First-principles data

We ran r2SCAN+rVV10 on HeHg2SbF6 [#2] and found that its net magnetization is 0.00 μB/atom. We ran r²SCAN on Mg3Pt5 [Cmmm] and found that its net magnetization is 0.00 μB/atom. We ran r2SCAN+D4 on GaN5S5Cl4 [#1] and found that its net magnetization is 0.00 μB/atom. When W2ReOs4BeB2 [#36] is calculated with r²SCAN, the net magnetization is 0.00 μB/atom. When VO2F [#62] is calculated with r2SCAN+rVV10, the net magnetization is 0.00 μB/atom. We ran r²SCAN on SrAg4Cd2 [#136] and found that its net magnetization is 0.00 μB/atom. We ran r2SCAN+rVV10 on Ta4PTe4 [Pbam] and found that its net magnetization is 0.00 μB/atom. We ran r2SCAN+rVV10 on NaTlB2S6 [#1] and found that its net magnetization is 0.00 μB/atom. We ran r²SCAN on BaPd3Ga2 [#191] and found that its net magnetization is 0.00 μB/atom. When ZrNb7 [#166] is calculated with r²SCAN, the net magnetization is 0.00 μB/atom. We ran r²SCAN on LuH [#164] and found that its net magnetization is 0.00 μB/atom. When KAl2Ge [#129] is calculated with r²SCAN, the net magnetization is 0.00 μB/atom.